Calculated properties

compound, symmetry, case, theory, remark, result
InAs, #216, "relaxed [100] tensile loading at a fixed hydrostatic pressure of 8 GPa, with the pressurized crystal as the stress and strain reference", r²SCAN, past the first instability in r2SCAN, "lowest phonon frequency (over a small supercell's wavevectors without the translations, negative if imaginary, at 20% tensile strain) 0.73 THz; lowest phonon frequency (over a small supercell's wavevectors without the translations, negative if imaginary, at 22.5% tensile strain) 0.62 THz; lowest phonon frequency (over a small supercell's wavevectors without the translations, negative if imaginary, at 25% tensile strain) -0.06 THz; lowest phonon frequency (over a small supercell's wavevectors without the translations, negative if imaginary, at 27.5% tensile strain) -0.39 THz"
Ga₂O₃, #167, "corundum structure, (0001)[1̄100] shear, all other stress components relaxed", r²SCAN, past the first instability in r2SCAN, "lowest phonon frequency (over a small supercell's wavevectors without the translations, negative if imaginary, at 17.5% shear strain) -0.55 THz; lowest phonon frequency (over a small supercell's wavevectors without the translations, negative if imaginary, at 21% shear strain) -2.42 THz"
VC, #225, "under uniaxial tension along [100], all other stress components relaxed", r²SCAN, past the first instability in r2SCAN, "lowest phonon frequency (over a small supercell's wavevectors without the translations, negative if imaginary, at 5% tensile strain) -0.83 THz; lowest phonon frequency (over a small supercell's wavevectors without the translations, negative if imaginary, at 7.5% tensile strain) -3.09 THz; lowest phonon frequency (over a small supercell's wavevectors without the translations, negative if imaginary, at 10% tensile strain) -4.14 THz; lowest phonon frequency (over a small supercell's wavevectors without the translations, negative if imaginary, at 15% tensile strain) -8.65 THz"
Al, #225, "relaxed [111] tensile loading at a fixed hydrostatic pressure of 8 GPa, with the pressurized crystal as the stress and strain reference", r²SCAN, past the first instability in r2SCAN, "lowest phonon frequency (over a small supercell's wavevectors without the translations, negative if imaginary, at 17.5% tensile strain) -0.48 THz"